Simulation summary

Compound	Symmetry	System	Theory	Remark	Result
ZrScS	P4/nmm	-	SevenNet-0 (machine-learned potential)	-	Hill shear modulus 28.79 GPa; E_VRH 78.43 GPa; elastic tensor component C11 121.1 GPa; elastic tensor component C12 82.70 GPa; elastic tensor component C13 69.75 GPa; elastic tensor component C33 172.4 GPa
In2TiSc5N2	I4/mmm	-	PET-OMat-S (machine-learned potential)	-	bulk modulus B 110 GPa
scandium disilicate (Sc2Si2O7)	P2_1/c	on the lattice of Y2Si2O7	DFT (r2SCAN)	without LO-TO splitting	highest optical phonon frequency at Γ 1120 1/cm
AlGaIn3P5	Cm	at 2 GPa	DFT (PBEsol)	-	lowest Γ-point phonon frequency excluding acoustic modes (imaginary reported as negative) 58.89 1/cm
Pb2ZnSeTe2	I-4m2	-	hybrid DFT (HSE06)	-	average electron effective mass 0.51 m_e
In2Ga2AlAs5	R3m	-	AM05	-	calculated band gap 0.00 eV
Ca3SSe2	P-3m1	-	DFT-LDA	-	calculated minimum direct energy gap 2.773 eV
K5H4Cl	Immm	-	DFT (r2SCAN)	-	ε_s 8.1
In3Sc4N7	R3m	-	PET-OMat-S+D3(BJ) (machine-learned potential)	-	elastic tensor component C44 102.9 GPa; ν_VRH 0.240; longitudinal sound velocity v_l (polycrystalline) 7.468 km/s; polycrystalline shear wave velocity 4.366 km/s; elastic-constant Debye temperature T_D 632.3 K
TaHfBa2O6	Fm-3m	-	hybrid DFT (HSE06)	-	formation energy -3.17 eV per atom
ZnSiN2	I-42d	-	GLLB-SC	-	direction-averaged hole mass m_h (harmonic mean) 1.371 m_e
Sb4GaP4As	Imm2	on the lattice of In4GaP4As	DFT (r2SCAN)	-	mean NN distance 2.495 angstrom; mean distance between the antimony site and the 4 closest atoms 2.602 angstrom
Ag3SiF7	Cm	+3% biaxial strain in the (100) plane	HSE06+BSE	-	E_B of the lowest-lying direct exciton 1.660 eV; optical gap (lowest bright exciton) 2.175 eV
ZnCdMgO3	P3m1	-0.75% uniaxial strain along [1-100]	DFT (r2SCAN)	-	V/N 13.2 Å³ per atom
Sn2CdPbSe4	C2/m	+3% biaxial strain in the (010) plane	DFT (r2SCAN)	without LO-TO splitting	highest optical phonon frequency at Γ 152 1/cm
ZnCd2MgTe4	R3m	-	DFT (PBEsol)	-	average electron effective mass 0.08 m_e